DFT results

TlHfS2Cl (P21/m, #11), (100) facet, film thickness 16.0 Å
functional: HSE06 hybrid DFT
calculated bandgap: 2.50 eV

Mg4Zn4TeSe7 (Pm, #6)
functional: MN12-SX
calculated bandgap: 2.82 eV

Mg-Sc-Zn compound MgSc2Zn (Fm-3m, #225), (110) facet, film thickness 7.3 Å
functional: BEEF-vdW
calculated bandgap: 0.00 eV

Co-Pt-Cu compound Co3Pt4Cu (P4/mmm, #123), (110) facet, film thickness 9.5 Å
functional: HSE06 hybrid DFT
calculated bandgap: 0.00 eV